Within MACE-MPA-0 (machine-learned potential), a V_Te× center in Hf2ZrS4Te2 [No. 164] (relative to the pure elements, supercell of 36 atoms) (remark: doubtful: it includes the strain energy of another functional's geometry) is found to have a formation energy of 2.15 eV.
A V_Te× center in Rb2Li2ZrTe4 [No. 5] (relative to the pure elements, supercell of 36 atoms) was studied in mBEEF (remark: doubtful: it includes the strain energy of another functional's geometry), where its formation energy equals 3.87 eV.
Within PET-OMat-S (machine-learned potential), a neutral Pt-on-Zr antisite in ZrMnPt2 [I4/mmm] (32-atom cell, from the pure elements) is found to have a formation energy of 1.11 eV.
An Al_Ag× center (next to 6 Ag, 1 Al and 7 Mg) in Mg3Ag4Al [No. 166] (relative to the pure elements, supercell of 32 atoms) was studied in optPBE-vdW (remark: doubtful: it includes the strain energy of another functional's geometry), where its formation energy equals 0.76 eV.